First-principles data

C vacancy with added 2 H near the interface of SiO2 on the polar faces of 4H-SiC, 3.8 Å from the SiO2/4H-SiC(0001) Si-face interface (interface 1), on the 4H-SiC side by HISS (remark: one site in one model; the same calculation in HSE06 missed its lab check) → position of the +2/+1 charge transition level relative to the valence-band maximum of 4H-SiC 1.72 eV, position of the +1/0 charge transition level relative to the valence-band maximum of 4H-SiC 1.87 eV, position of the 0/-2 charge transition level relative to the valence-band maximum of 4H-SiC 3.41 eV
C dangling bond with three Si neighbors and an added Cl atom near the 4H-SiC(0001)/Al2O3 interface, 1.1 Å from the Al2O3/4H-SiC(000-1) C-face interface (interface 2), on the 4H-SiC side by HSE06 (remark: one site in one model; a lower structure may be missing; the passivant doesn't stay bonded at the defect; the defect moves or rebonds away from this site; its depth differs with its charge; this method missed its lab check) → position of the -1/-2 charge transition level relative to the valence-band maximum of 4H-SiC 1.60 eV